1. Tb<sub>2</sub>Rh<sub>4</sub>Ga<sub>3</sub> intermetallic (space group Cmce): phonons alone in r²SCAN, at 300 K mean free path of electrons at 300 K in r2SCAN 5.7 nm
2. YIn<sub>7</sub> intermetallic (space group Fm-3m): phonons alone in r²SCAN, at 300 K mean free path of electrons at 300 K in r2SCAN 5.2 nm
3. TiNbGa intermetallic (space group P6<sub>3</sub>/mmc): phonons alone in r²SCAN, at 300 K mean free path of electrons at 300 K in r2SCAN 7.9 nm
4. ordered W<sub>0.625</sub>Mo<sub>0.375</sub> (space group P4/mmm): phonons alone in r²SCAN, at 300 K mean free path of electrons at 300 K in r2SCAN 16.1 nm
5. Y<sub>5</sub>SnTe<sub>4</sub> (yttrium tin telluride) (space group I4/m): phonons alone in r²SCAN, at 300 K mean free path of electrons at 300 K in r2SCAN 5.9 nm
6. AcIr<sub>2</sub>Sn<sub>2</sub> intermetallic (space group P4/nmm): phonons alone in r²SCAN, at 300 K mean free path of electrons at 300 K in r2SCAN 4.5 nm
7. Er<sub>2</sub>CuGa intermetallic (space group P4/mmm): phonons alone in r²SCAN, at 300 K mean free path of electrons at 300 K in r2SCAN 4.5 nm
8. SrZn<sub>5</sub> intermetallic (space group P6/mmm): phonons alone in r²SCAN, at 300 K mean free path of electrons at 300 K in r2SCAN 8.8 nm